Relaxed structures from a DFT study of interstitial H near the interface of HfO2 on Si(001)

They can include metastable forms and reference structures, such as a clean host or a free molecule. Learned potentials proposed many of the starting structures, and made any amorphous part.

A periodic cell (H5Hf39O90Si104, charge -1), relaxed in r2SCAN:
238
Lattice="10.8885 0 0 0 10.8885 0 -0.3885 -0.5417 31.6355" pbc="T T T"
O 1.188 4.122 0.23
O 1.292 9.363 0.234
Si 7.585 8.34 0.383
Si 0.132 10.496 0.417
Si 5.331 10.669 0.409
Si 8.047 2.511 0.511
Si 4.923 5.84 0.482
Si 2.427 3.084 0.551
Si -0.003 5.173 0.637
Si 2.391 8.186 0.597
Si 1.223 1.329 1.671
Si 9.291 9.453 1.668
Si 6.553 1.272 1.804
Si 6.544 6.79 1.846
Si 3.903 9.454 1.837
Si 9.284 4.008 1.864
Si 4.011 4.163 1.878
Si 1.174 6.722 1.927
Si 2.537 -0.006 3.13
Si 10.711 2.614 3.133
Si 10.625 8.119 3.142
Si 7.99 10.816 3.118
Si 5.238 2.663 3.179
Si 7.957 5.44 3.165
Si 5.274 8.158 3.24
Si 2.58 5.408 3.256
Si 3.902 1.301 4.548
Si 9.341 1.289 4.512
Si 1.182 4.008 4.523
Si 6.614 4.04 4.52
Si 1.142 9.5 4.478
Si 9.342 6.748 4.551
Si 3.896 6.797 4.593
Si 6.65 9.504 4.558
Si 10.693 -0.057 5.888
Si 5.275 -0.039 5.91
Si 2.541 2.666 5.901
Si 7.989 2.679 5.871
Si 5.26 5.398 5.908
Si 10.725 5.389 5.887
Si 7.991 8.12 5.905
Si 2.502 8.155 5.893
Si 1.171 1.308 7.248
Si 9.356 4.034 7.238
Si 3.899 9.486 7.249
Si 6.631 1.327 7.269
Si 3.896 4.037 7.276
Si 1.18 6.758 7.271
Si 6.627 6.767 7.259
Si 9.348 9.473 7.276
Si 2.544 -0.04 8.599
Si 7.985 -0.047 8.638
Si 5.269 2.681 8.638
Si 10.714 2.683 8.608
Si 2.545 5.403 8.649
Si 8.005 5.407 8.592
Si 5.25 8.116 8.613
Si 10.705 8.114 8.64
Si 3.881 1.309 9.986
Si 9.363 1.332 9.98
Si 1.173 4.028 10.006
Si 6.652 4.069 9.962
Si 9.346 6.74 10
Si 3.927 6.758 10.01
Si 1.207 9.486 9.97
Si 6.595 9.475 9.992
Si -0.135 -0.021 11.319
Si 8.018 2.731 11.321
Si 2.56 8.135 11.345
Si 7.939 8.076 11.34
Si 5.224 -0.049 11.357
Si 2.538 2.664 11.374
Si 5.298 5.386 11.36
Si 10.717 5.395 11.382
Si 6.582 1.411 12.609
Si 9.35 9.481 12.57
Si 3.932 4.02 12.71
Si 1.237 6.757 12.707
Si 1.191 1.311 12.777
Si 9.362 4.044 12.775
Si 6.619 6.718 12.79
Si 3.881 9.472 12.771
Si 7.987 0.031 13.799
Si 10.687 8.136 13.945
Si 5.272 2.683 14.117
Si 2.643 5.402 14.082
Si 5.218 8.075 14.131
Si 2.542 -0.043 14.178
Si -0.127 2.715 14.156
Si 7.995 5.359 14.19
Si 6.683 9.582 15.147
Si 9.242 1.307 15.294
Si 9.468 6.755 15.404
Si 1.118 9.409 15.42
Si 1.31 4.082 15.508
Si 3.964 1.292 15.552
Si 6.593 4.013 15.596
Si 3.921 6.713 15.629
Si 8.117 8.335 16.432
Si 10.329 10.593 16.559
Si 5.555 -0.024 16.745
Si 0.337 5.855 16.716
Si 1.983 7.609 16.652
Si 7.684 2.285 16.777
Si 2.913 2.951 16.88
Si 5.143 5.196 17.101
O 9.182 9.477 17.2
O 6.639 1.1 17.321
O 6.986 7.645 17.334
O 4.03 4.008 17.559
O 10.592 0.418 18.021
H 8.384 2.83 17.967
O 5.008 9.887 17.962
H 2.171 8.04 18.056
O -0.015 5.412 18.23
O 2.341 2.307 18.267
O 5.729 5.751 18.529
Hf 5.978 7.999 19.038
Hf 9.232 10.231 19.314
O 7.72 8.984 19.408
Hf 1.001 1.401 19.466
O 1.68 10.297 19.545
O 3.913 7.893 19.583
Hf 3.686 10.006 19.711
O 10.578 2.841 19.783
O 8.092 0.902 19.886
O 4.344 1.067 19.93
O 8.587 6.149 19.855
O 5.987 3.018 20.042
Hf 10.125 4.861 19.983
Hf 3.954 3.175 20.226
O 10.116 8.748 20.32
O 2.493 4.567 20.49
Hf 6.84 4.956 20.458
O 5.498 9.728 20.626
O 8.517 3.779 20.673
O 6.524 7.124 20.742
O 10.493 0.381 20.786
Hf 6.258 0.893 20.786
O 2.098 1.98 21.066
O 4.826 5.066 21.063
Hf 3.349 6.625 21.151
Hf 8.383 7.854 21.182
Hf 9.219 2.01 21.395
Hf 0.869 9.591 21.487
O 0.361 5.291 21.553
O 1.534 7.658 21.584
O 2.963 10.075 21.637
O 7.634 9.91 21.891
O 7.322 1.939 22.197
O 4.057 2.892 22.25
Hf 1.679 3.827 22.299
O 4.437 7.677 22.338
O 9.158 6.37 22.426
O 6.916 4.956 22.503
O 5.249 0.477 22.646
O -0.21 2.839 22.558
Hf 3.204 0.873 22.756
Hf 5.707 9.127 22.778
O 3.049 5.448 22.947
O 10.213 8.761 22.875
Hf 0.182 6.782 23.016
Hf 5.03 4.549 23.242
O 7.429 7.976 23.246
O 1.1 -0.212 23.254
O 9.244 0.78 23.406
O 2.056 2.279 23.687
Hf 8.635 9.77 23.729
Hf 7.86 6.019 24.035
Hf 0.224 1.503 24.101
Hf 6.795 1.5 24.118
O 0.884 5.061 24.074
O 5.993 3.257 24.406
O 1.666 7.747 24.351
O 6.682 10.365 24.432
O 3.327 -0.242 24.493
O 5.758 6.004 24.529
O 9.958 6.677 24.849
O 4.987 8.592 24.772
Hf 2.639 6.013 24.986
O 3.692 4.265 25.112
O 8.573 4.437 25.228
Hf 1.671 9.593 25.279
O 0.283 2.889 25.542
O 5.148 1.345 25.615
O 8.858 9.637 25.716
O 0.75 0.428 25.796
O 8.006 1.528 25.778
Hf 10.55 4.833 25.791
O 7.678 7.064 25.847
Hf 4.793 10.279 25.916
Hf 5.706 7.26 26.131
Hf 4.417 3.014 26.435
O 3.697 6.841 26.52
O 1.445 5.697 26.58
Hf 9.433 7.794 26.587
O 0.353 8.749 26.708
O 3.059 9.513 26.79
Hf 7.835 3.3 26.875
O 5.984 4.191 26.92
O 6.228 9.19 27.069
Hf 8.03 -0.128 27.342
Hf 0.515 1.857 27.37
O 2.537 2.727 27.362
O 9.822 3.41 27.357
O 9.914 6.02 27.521
O 9.836 0.532 27.865
O 4.514 0.325 27.955
O 7.121 1.703 28.047
O 6.153 6.718 28.138
Hf 2.427 6.704 28.192
O 8.927 8.927 28.222
O 1.456 0.252 28.547
Hf -0.054 9.752 28.698
O 4.762 2.952 28.762
O 7.89 4.315 28.756
O 3.74 5.3 28.753
Hf 3.128 9.961 28.834
Hf 10.132 4.651 29.032
Hf 5.915 4.869 28.956
O 1.627 8.505 28.99
O 0.559 2.996 29.102
O 6.932 -0.456 29.202
Hf 2.536 3.637 29.196
O 1.245 5.391 29.187
O 4.311 8.369 29.174
Hf 6.317 8.466 29.207
Hf 5.654 1.173 29.303
O 7.454 7.324 30.484
O 10.232 10.25 30.514
O 4.396 -0.085 30.613
O 2.792 2.399 30.742
O 5.493 4.751 30.865
O 9.796 5.146 30.911
H 2.481 7.14 30.934
H 6.87 2.552 30.971
H 8.606 1.04 31.472
O 6.047 8.984 31.515

A periodic cell (H5Hf39O90Si104, charge +1), relaxed in HSE06:
238
Lattice="10.8885 0 0 0 10.8885 0 -0.3885 -0.5417 31.6355" pbc="T T T"
O 1.373 9.358 0.148
O 1.209 4.118 0.306
Si 7.684 8.389 0.403
Si 0.209 10.488 0.41
Si 5.46 10.747 0.501
Si 2.442 3.067 0.61
Si 0.033 5.2 0.695
Si 2.436 8.239 0.704
Si 7.498 3.171 0.793
Si 5.887 4.955 0.755
Si 1.27 1.307 1.724
Si 9.379 9.478 1.708
Si 6.612 1.34 1.93
Si 6.734 6.799 1.907
Si 3.981 9.516 1.89
Si 9.35 4.038 1.96
Si 4.028 4.105 1.958
Si 1.2 6.758 1.995
Si 2.595 0.008 3.203
Si 8.082 -0.03 3.156
Si 10.763 2.605 3.178
Si 5.318 8.125 3.241
Si 10.67 8.15 3.22
Si 5.258 2.656 3.325
Si 2.634 5.443 3.297
Si 8.083 5.477 3.316
Si 1.195 9.519 4.54
Si 6.706 9.508 4.546
Si 9.403 1.303 4.578
Si 1.232 4.016 4.551
Si 6.664 4.069 4.598
Si 3.955 6.807 4.645
Si 3.907 1.314 4.656
Si 9.417 6.807 4.673
Si 5.326 -0.049 5.933
Si 10.742 -0.042 5.949
Si 8.036 2.685 5.924
Si 10.79 5.397 5.94
Si 2.551 8.163 5.936
Si 2.557 2.693 5.975
Si 5.304 5.416 5.974
Si 8.019 8.164 5.965
Si 1.196 1.329 7.309
Si 6.669 1.327 7.301
Si 9.398 4.049 7.278
Si 3.932 4.054 7.328
Si 1.232 6.77 7.318
Si 6.665 6.793 7.308
Si 3.94 9.497 7.285
Si 9.381 9.502 7.33
Si 2.579 -0.03 8.629
Si 8.041 5.421 8.622
Si 8.014 -0.03 8.684
Si 5.301 2.68 8.667
Si 10.734 2.697 8.656
Si 2.581 5.415 8.696
Si 5.278 8.13 8.653
Si 10.735 8.122 8.67
Si 3.908 1.316 10.013
Si 9.382 1.349 10.019
Si 1.199 4.041 10.039
Si 6.681 4.077 9.979
Si 9.376 6.75 10.027
Si 3.955 6.774 10.044
Si 1.234 9.497 9.991
Si 6.62 9.488 10.025
Si -0.114 -0.014 11.336
Si 8.033 2.744 11.348
Si 5.241 -0.044 11.383
Si 2.557 2.667 11.392
Si 5.321 5.389 11.376
Si 10.737 5.402 11.407
Si 2.577 8.145 11.367
Si 7.959 8.08 11.356
Si 6.591 1.423 12.623
Si 9.364 9.488 12.575
Si 3.948 4.025 12.717
Si 1.254 6.764 12.723
Si 1.206 1.317 12.789
Si 9.378 4.053 12.793
Si 6.636 6.722 12.8
Si 3.892 9.48 12.789
Si 7.992 0.033 13.795
Si 10.695 8.142 13.944
Si 5.275 2.688 14.125
Si 2.654 5.402 14.085
Si 5.226 8.071 14.132
Si 2.548 -0.038 14.188
Si -0.116 2.715 14.161
Si 8.002 5.362 14.196
Si 6.681 9.586 15.14
Si 9.244 1.308 15.282
Si 9.471 6.764 15.393
Si 1.121 9.409 15.417
Si 1.316 4.086 15.506
Si 3.964 1.3 15.558
Si 6.597 4.015 15.594
Si 3.927 6.709 15.622
Si 8.112 8.337 16.417
Si 10.321 10.587 16.541
Si 1.986 7.604 16.633
Si 5.551 -0.02 16.737
Si 0.335 5.862 16.693
Si 7.682 2.278 16.758
Si 2.914 2.961 16.884
Si 5.145 5.193 17.092
O 9.171 9.48 17.194
O 6.64 1.096 17.308
O 6.982 7.658 17.327
O 4.032 4.012 17.575
O 10.574 0.418 18.007
H 8.383 2.813 17.951
H 2.175 8.031 18.037
O 4.998 9.9 17.966
O -0.04 5.421 18.203
O 2.352 2.332 18.291
O 5.732 5.753 18.521
Hf 5.96 8.002 19.011
Hf 9.202 10.231 19.285
Hf 0.969 1.396 19.432
O 7.693 8.983 19.415
O 1.653 10.299 19.532
O 3.89 7.897 19.57
Hf 3.658 10.002 19.694
O 10.548 2.838 19.768
O 8.054 0.887 19.888
Hf 10.093 4.859 19.935
O 8.562 6.157 19.858
O 4.293 1.068 19.952
O 5.934 3.013 20.042
Hf 3.902 3.178 20.166
O 10.084 8.754 20.293
Hf 6.798 4.965 20.432
O 2.453 4.575 20.475
O 8.472 3.78 20.615
O 5.455 9.741 20.629
O 6.493 7.129 20.733
O 10.463 0.383 20.763
Hf 6.211 0.913 20.773
O 2.053 1.983 21.048
O 4.785 5.069 21.038
Hf 3.308 6.622 21.113
Hf 8.358 7.844 21.158
Hf 9.175 2.021 21.339
Hf 0.826 9.579 21.449
O 0.308 5.274 21.531
O 1.482 7.645 21.566
O 2.912 10.083 21.625
O 7.577 9.894 21.899
O 7.288 1.953 22.183
O 3.993 2.905 22.219
Hf 1.637 3.81 22.259
O 4.386 7.667 22.318
O 9.101 6.348 22.43
O -0.254 2.821 22.531
O 6.865 4.939 22.496
O 5.22 0.5 22.643
Hf 3.179 0.889 22.706
Hf 5.663 9.107 22.734
O 10.138 8.729 22.835
O 3.01 5.444 22.921
Hf 0.123 6.763 22.98
Hf 4.978 4.538 23.196
O 7.377 7.958 23.248
O 1.03 -0.273 23.267
O 9.182 0.767 23.399
O 2.003 2.253 23.659
Hf 8.579 9.754 23.695
Hf 0.169 1.478 24.033
Hf 7.796 6.012 24.018
Hf 6.75 1.496 24.085
O 0.843 5.049 24.053
O 1.612 7.733 24.325
O 5.889 3.23 24.41
O 6.624 10.367 24.43
O 3.291 -0.24 24.469
O 5.696 5.979 24.528
O 9.907 6.649 24.842
O 4.941 8.566 24.752
Hf 2.597 6.01 24.922
O 3.617 4.251 25.092
Hf 1.641 9.585 25.201
O 8.524 4.425 25.258
O 0.156 2.846 25.5
O 5.123 1.327 25.623
O 8.804 9.633 25.697
O 0.727 0.424 25.768
O 7.958 1.532 25.78
Hf 10.505 4.815 25.759
O 7.622 7.044 25.847
Hf 4.787 10.262 25.862
Hf 5.651 7.252 26.11
Hf 4.391 3.008 26.364
O 1.366 5.69 26.507
O 3.631 6.791 26.521
Hf 9.387 7.811 26.532
O 0.308 8.767 26.676
O 3.048 9.458 26.732
Hf 7.829 3.277 26.879
O 5.962 4.145 26.921
O 6.195 9.182 27.054
Hf 7.996 -0.122 27.316
Hf 0.484 1.78 27.27
O 2.432 2.716 27.356
O 9.861 3.422 27.419
O 9.866 6.062 27.546
O 9.822 0.496 27.851
O 4.477 0.299 27.951
O 7.135 1.724 28.075
Hf 2.279 6.582 28.101
O 6.07 6.728 28.146
O 8.897 8.915 28.207
O 1.429 0.193 28.518
O 3.667 5.273 28.747
Hf -0.089 9.709 28.681
Hf 3.097 9.871 28.701
O 4.683 2.939 28.75
O 7.845 4.365 28.758
Hf 5.823 4.886 28.896
O 1.613 8.387 28.922
Hf 9.936 4.722 29.031
O 1.172 5.156 29.061
O 6.936 -0.446 29.162
Hf 2.575 3.567 29.178
Hf 6.363 8.484 29.209
Hf 5.626 1.138 29.287
O 0.444 2.753 29.266
O 4.397 8.519 29.331
H 0.369 2.137 30
O 7.507 7.367 30.503
O 10.277 10.283 30.523
O 4.589 0.089 30.76
O 2.736 2.385 30.77
O 5.417 4.79 30.813
O 9.855 5.158 30.949
H 7.305 2.278 30.95
H 2.677 7.006 31.177
O 6.157 9.044 31.613

A periodic cell (H5Hf39O90Si104, net moment 1 μB), relaxed in HSE06:
238
Lattice="10.8885 0 0 0 10.8885 0 -0.3885 -0.5417 31.6355" pbc="T T T"
O 1.325 9.366 0.221
O 1.166 4.134 0.265
Si 7.628 8.413 0.392
Si 0.156 10.494 0.406
Si 5.356 10.71 0.425
Si 2.385 3.078 0.545
Si 8.087 2.503 0.555
Si 10.867 5.194 0.641
Si 5.166 5.646 0.63
Si 2.394 8.218 0.686
Si 1.213 1.332 1.685
Si 9.319 9.491 1.695
Si 6.561 1.301 1.837
Si 9.286 4.03 1.89
Si 3.936 4.129 1.925
Si 6.626 6.887 1.897
Si 3.92 9.509 1.876
Si 1.143 6.74 1.961
Si 7.998 -0.045 3.143
Si 2.537 0.025 3.16
Si 10.712 2.633 3.151
Si 5.253 2.692 3.213
Si 7.968 5.454 3.207
Si 10.62 8.148 3.179
Si 2.562 5.441 3.293
Si 5.267 8.188 3.274
Si 9.344 1.313 4.534
Si 1.176 4.02 4.547
Si 1.145 9.525 4.503
Si 3.895 1.335 4.57
Si 6.611 4.072 4.556
Si 3.897 6.818 4.62
Si 9.34 6.779 4.584
Si 6.659 9.53 4.579
Si 5.276 -0.012 5.92
Si 10.692 -0.035 5.908
Si 2.537 2.691 5.927
Si 7.989 2.697 5.89
Si 5.255 5.421 5.939
Si 10.721 5.407 5.905
Si 7.986 8.144 5.932
Si 2.5 8.177 5.912
Si 1.167 1.328 7.265
Si 6.629 1.347 7.283
Si 3.892 4.056 7.298
Si 9.352 4.054 7.253
Si 1.176 6.779 7.284
Si 6.624 6.789 7.28
Si 3.896 9.511 7.258
Si 9.345 9.496 7.294
Si 2.54 -0.023 8.608
Si 7.979 -0.028 8.649
Si 5.265 2.696 8.65
Si 10.707 2.7 8.618
Si 8.001 5.424 8.603
Si 5.244 8.139 8.621
Si 2.537 5.422 8.66
Si 10.7 8.132 8.65
Si 3.876 1.323 9.991
Si 9.357 1.349 9.986
Si 1.167 4.044 10.011
Si 6.648 4.084 9.966
Si 3.92 6.778 10.011
Si 9.342 6.755 10.006
Si 1.202 9.502 9.973
Si 6.589 9.492 9.997
Si 10.746 -0.008 11.317
Si 8.012 2.746 11.322
Si 2.553 8.15 11.345
Si 7.931 8.089 11.337
Si 5.217 -0.037 11.359
Si 2.529 2.676 11.371
Si 5.29 5.401 11.356
Si 10.71 5.408 11.383
Si 6.576 1.424 12.603
Si 9.341 9.491 12.562
Si 3.924 4.03 12.698
Si 1.232 6.767 12.702
Si 1.183 1.322 12.771
Si 9.356 4.055 12.772
Si 6.612 6.73 12.783
Si 3.873 9.483 12.767
Si 7.977 0.039 13.787
Si 10.677 8.144 13.931
Si -0.135 2.723 14.146
Si 5.262 2.693 14.102
Si 2.635 5.409 14.068
Si 5.209 8.081 14.119
Si 2.532 -0.034 14.168
Si 7.986 5.37 14.178
Si 6.672 9.589 15.133
Si 9.235 1.312 15.277
Si 9.46 6.765 15.387
Si 1.107 9.412 15.401
Si 3.957 1.3 15.533
Si 1.304 4.089 15.49
Si 6.582 4.023 15.574
Si 3.913 6.713 15.607
Si 8.108 8.344 16.414
Si 10.32 10.594 16.542
Si 1.973 7.607 16.623
Si 5.543 -0.016 16.727
Si 7.671 2.29 16.746
Si 0.325 5.857 16.694
Si 2.906 2.957 16.861
Si 5.134 5.199 17.081
O 9.172 9.483 17.183
O 6.627 1.11 17.287
O 6.979 7.663 17.319
O 4.022 4.013 17.53
H 8.367 2.831 17.938
O 10.591 0.409 18.006
H 2.17 8.034 18.027
O 4.998 9.905 17.951
O 2.337 2.305 18.244
O -0.034 5.409 18.202
O 5.723 5.752 18.506
Hf 5.979 7.994 19.028
Hf 9.233 10.223 19.299
Hf 1.004 1.393 19.446
O 7.726 8.968 19.409
O 1.682 10.297 19.534
O 3.913 7.894 19.573
Hf 3.688 10.002 19.702
O 10.581 2.832 19.779
O 8.09 0.883 19.888
O 4.341 1.063 19.946
O 8.588 6.137 19.859
Hf 10.125 4.849 19.959
O 5.982 3.009 20.05
Hf 3.955 3.169 20.23
O 10.113 8.746 20.311
O 2.498 4.565 20.494
Hf 6.839 4.946 20.456
O 5.498 9.725 20.616
O 8.518 3.769 20.654
O 6.524 7.11 20.728
O 10.497 0.375 20.765
Hf 6.255 0.886 20.785
O 2.102 1.984 21.051
O 4.827 5.056 21.064
Hf 3.349 6.619 21.14
Hf 8.383 7.84 21.167
Hf 9.22 2.002 21.377
O 0.352 5.277 21.541
Hf 0.864 9.581 21.471
O 1.529 7.647 21.579
O 2.952 10.072 21.624
O 7.621 9.892 21.895
O 7.325 1.925 22.198
O 4.056 2.882 22.252
Hf 1.67 3.816 22.286
O 4.432 7.672 22.326
O 9.153 6.361 22.425
O 6.912 4.935 22.504
O 5.248 0.465 22.646
O -0.212 2.822 22.551
Hf 3.199 0.862 22.74
Hf 5.707 9.112 22.765
O 3.051 5.444 22.939
O 10.206 8.745 22.86
Hf 0.173 6.771 23.001
Hf 5.025 4.536 23.235
O 7.427 7.961 23.241
O 1.1 -0.234 23.252
O 9.254 0.757 23.392
O 2.049 2.261 23.669
Hf 8.63 9.755 23.714
Hf 7.854 6.009 24.024
Hf 0.223 1.484 24.084
Hf 6.773 1.486 24.106
O 0.885 5.053 24.065
O 5.973 3.244 24.434
O 1.654 7.732 24.351
O 6.681 10.353 24.431
O 3.327 -0.268 24.484
O 5.758 5.988 24.525
O 9.952 6.655 24.843
O 4.994 8.569 24.771
Hf 2.631 6.002 24.963
O 3.684 4.256 25.09
O 8.57 4.422 25.224
Hf 1.675 9.584 25.261
O 0.27 2.865 25.537
O 5.135 1.321 25.6
O 8.863 9.612 25.705
O 0.752 0.411 25.785
O 7.997 1.514 25.763
Hf 10.542 4.811 25.776
O 7.675 7.039 25.849
Hf 4.801 10.256 25.897
Hf 5.704 7.237 26.124
Hf 4.42 3.004 26.392
O 3.693 6.806 26.518
O 1.441 5.67 26.564
Hf 9.433 7.774 26.571
O 0.355 8.733 26.719
O 3.069 9.487 26.78
Hf 7.832 3.286 26.857
O 5.97 4.181 26.932
O 6.235 9.169 27.064
Hf 8.04 -0.139 27.318
O 2.546 2.707 27.34
Hf 0.514 1.832 27.352
O 9.81 3.391 27.354
O 9.92 5.995 27.513
O 4.524 0.303 27.944
O 9.848 0.503 27.857
O 7.126 1.692 28.026
O 6.144 6.701 28.148
Hf 2.392 6.662 28.156
O 8.929 8.908 28.21
O 1.462 0.22 28.54
O 7.869 4.305 28.748
Hf -0.044 9.726 28.678
O 4.755 2.94 28.771
O 3.727 5.295 28.79
Hf 3.14 9.931 28.8
Hf 5.904 4.85 28.934
Hf 10.128 4.628 29.02
O 1.658 8.46 28.985
O 0.562 2.975 29.081
O 6.954 -0.456 29.185
Hf 2.536 3.61 29.167
O 1.239 5.356 29.181
O 4.375 8.42 29.232
Hf 6.359 8.47 29.185
Hf 5.662 1.155 29.277
O 7.475 7.36 30.513
O 10.25 10.225 30.51
O 4.437 -0.032 30.644
O 2.772 2.429 30.759
O 5.529 4.677 30.899
O 9.794 5.137 30.904
H 6.975 2.509 30.969
H 2.607 7.053 31.117
H 8.672 1.003 31.602
O 6.084 9.035 31.563

A periodic cell (H5Hf39O90Si104, charge -1), relaxed in HSE06:
238
Lattice="10.8885 0 0 0 10.8885 0 -0.3885 -0.5417 31.6355" pbc="T T T"
O 1.245 9.294 0.209
O 1.119 4.101 0.301
Si 7.306 3.041 0.418
Si 7.567 8.35 0.405
Si 0.116 10.464 0.42
Si 5.303 10.683 0.472
Si 2.366 3.069 0.554
Si 5.793 4.9 0.699
Si 10.79 5.139 0.675
Si 2.311 8.17 0.73
Si 1.19 1.296 1.686
Si 9.257 9.468 1.694
Si 6.475 1.357 1.83
Si 9.118 3.924 1.775
Si 3.925 4.1 1.94
Si 6.622 6.74 1.89
Si 3.854 9.462 1.896
Si 1.06 6.694 2.005
Si 7.932 -0.025 3.095
Si 10.615 2.598 3.076
Si 2.49 -0.009 3.186
Si 7.998 5.401 3.238
Si 5.222 8.085 3.225
Si 10.553 8.13 3.202
Si 5.147 2.628 3.278
Si 2.525 5.41 3.292
Si 9.294 1.286 4.515
Si 1.099 3.98 4.501
Si 6.568 4.033 4.549
Si 1.091 9.496 4.516
Si 6.602 9.492 4.511
Si 3.808 1.296 4.631
Si 3.854 6.778 4.629
Si 9.304 6.754 4.622
Si 5.232 -0.066 5.907
Si 10.635 -0.054 5.907
Si 2.442 2.67 5.935
Si 7.946 2.666 5.886
Si 5.218 5.385 5.94
Si 10.694 5.375 5.908
Si 2.459 8.148 5.914
Si 7.923 8.134 5.919
Si 1.098 1.306 7.281
Si 6.587 1.307 7.271
Si 3.836 4.028 7.289
Si 9.309 4.028 7.25
Si 1.143 6.747 7.289
Si 6.575 6.771 7.276
Si 3.854 9.48 7.264
Si 9.29 9.475 7.29
Si 2.496 -0.041 8.605
Si 5.218 2.665 8.635
Si 10.653 2.683 8.634
Si 7.961 5.408 8.596
Si 5.2 8.114 8.629
Si 10.656 8.109 8.641
Si 7.936 -0.05 8.655
Si 2.503 5.398 8.668
Si 3.837 1.302 9.991
Si 9.309 1.329 9.997
Si 1.127 4.025 10.017
Si 6.604 4.062 9.954
Si 9.303 6.736 10.004
Si 3.882 6.756 10.022
Si 1.16 9.481 9.97
Si 6.549 9.471 10.003
Si 10.71 -0.025 11.321
Si 7.968 2.734 11.324
Si 2.515 8.136 11.347
Si 7.898 8.073 11.34
Si 5.181 -0.052 11.363
Si 2.496 2.659 11.373
Si 5.259 5.381 11.359
Si 10.674 5.395 11.386
Si 6.541 1.411 12.609
Si 9.309 9.476 12.569
Si 3.891 4.014 12.701
Si 1.196 6.756 12.706
Si 1.151 1.306 12.774
Si 9.319 4.044 12.774
Si 6.581 6.714 12.787
Si 3.839 9.469 12.771
Si 7.95 0.031 13.794
Si 10.649 8.135 13.942
Si -0.165 2.714 14.146
Si 5.234 2.685 14.108
Si 2.605 5.401 14.067
Si 5.182 8.072 14.123
Si 2.504 -0.045 14.174
Si 7.958 5.363 14.186
Si 6.648 9.58 15.141
Si 9.213 1.303 15.285
Si 9.433 6.758 15.4
Si 1.08 9.404 15.413
Si 3.932 1.292 15.536
Si 1.276 4.083 15.488
Si 6.554 4.019 15.581
Si 3.886 6.703 15.608
Si 8.089 8.344 16.429
Si 1.952 7.599 16.631
Si 10.3 10.592 16.562
Si 5.523 -0.018 16.734
Si 7.65 2.289 16.749
Si 0.303 5.85 16.702
Si 2.881 2.952 16.855
Si 5.107 5.198 17.092
O 9.151 9.483 17.197
O 6.606 1.11 17.289
O 6.959 7.663 17.331
O 3.995 4.008 17.528
H 8.348 2.831 17.94
O 10.577 0.403 18.024
H 2.166 8.023 18.033
O 4.984 9.909 17.961
O 2.294 2.292 18.22
O -0.047 5.404 18.212
O 5.691 5.758 18.514
Hf 5.974 8.002 19.048
Hf 9.223 10.233 19.328
O 7.724 8.97 19.417
Hf 1.001 1.404 19.466
O 3.915 7.919 19.595
O 1.687 10.311 19.554
Hf 3.696 10.029 19.729
O 10.574 2.841 19.791
O 8.086 0.901 19.907
O 8.586 6.14 19.878
O 4.346 1.091 19.951
Hf 10.124 4.858 19.982
O 5.99 3.027 20.082
Hf 3.961 3.194 20.269
O 10.113 8.758 20.333
O 2.508 4.592 20.508
Hf 6.85 4.958 20.495
O 5.511 9.752 20.633
O 8.524 3.779 20.689
O 6.525 7.117 20.742
O 10.495 0.386 20.785
Hf 6.255 0.915 20.812
O 2.106 2.012 21.057
O 4.836 5.077 21.093
Hf 3.363 6.648 21.171
Hf 8.38 7.86 21.194
Hf 9.226 2.01 21.407
Hf 0.872 9.6 21.495
O 0.357 5.298 21.554
O 1.541 7.667 21.592
O 2.962 10.093 21.646
O 7.66 9.891 21.896
O 7.336 1.934 22.232
O 4.054 2.907 22.275
Hf 1.676 3.843 22.306
O 9.163 6.385 22.446
O 4.448 7.703 22.356
O 6.926 4.948 22.536
O -0.204 2.845 22.566
O 5.248 0.482 22.665
Hf 3.2 0.876 22.78
Hf 5.725 9.15 22.8
O 10.236 8.769 22.884
O 3.054 5.472 22.955
Hf 0.186 6.795 23.023
O 1.122 -0.189 23.258
Hf 5.027 4.567 23.266
O 7.441 7.98 23.26
O 9.274 0.779 23.413
O 2.056 2.296 23.688
Hf 8.652 9.775 23.742
Hf 0.234 1.515 24.11
O 0.892 5.077 24.082
Hf 7.878 6.028 24.058
Hf 6.805 1.508 24.157
O 5.935 3.245 24.442
O 1.664 7.769 24.357
O 6.735 10.382 24.413
O 3.34 -0.212 24.53
O 5.783 6.02 24.543
O 5.021 8.642 24.796
O 9.97 6.679 24.866
Hf 2.638 6.04 24.986
O 3.705 4.308 25.115
O 8.59 4.444 25.264
Hf 1.693 9.609 25.301
O 0.29 2.896 25.56
O 5.193 1.333 25.676
O 8.887 9.637 25.732
O 0.765 0.437 25.798
O 8.022 1.546 25.801
Hf 10.566 4.841 25.811
O 7.701 7.078 25.862
Hf 4.785 10.297 25.989
Hf 5.727 7.287 26.128
Hf 4.462 3.043 26.411
O 3.7 6.904 26.488
O 1.46 5.723 26.585
Hf 9.459 7.8 26.604
O 0.383 8.753 26.738
O 3.058 9.553 26.826
Hf 7.878 3.309 26.93
O 6.022 4.194 26.938
O 6.254 9.201 27.088
O 2.599 2.709 27.339
Hf 8.072 -0.128 27.373
Hf 0.558 1.86 27.375
O 9.859 3.427 27.398
O 9.951 6.025 27.549
O 9.884 0.535 27.874
O 4.575 0.3 28.039
O 7.194 1.703 28.094
O 6.161 6.742 28.132
Hf 2.453 6.737 28.172
O 8.974 8.941 28.234
O 1.484 0.263 28.576
O 3.77 5.287 28.61
Hf -0.011 9.754 28.717
O 4.807 2.946 28.792
O 7.886 4.358 28.774
Hf 5.918 4.896 28.94
Hf 3.17 10.006 28.896
O 1.66 8.513 29.034
O 0.658 3.028 29.07
Hf 10.207 4.664 29.064
O 6.974 -0.469 29.231
Hf 2.621 3.641 29.162
O 1.318 5.408 29.215
O 4.303 8.358 29.177
Hf 6.298 8.482 29.214
Hf 5.777 1.208 29.4
H 9.707 2.201 30.182
H 9 2.424 30.299
O 7.422 7.347 30.507
O 10.238 10.267 30.532
O 4.389 -0.103 30.66
O 2.776 2.459 30.775
O 5.264 4.927 30.815
O 9.827 5.191 30.925
H 2.582 6.963 31.21
O 6.01 8.978 31.6
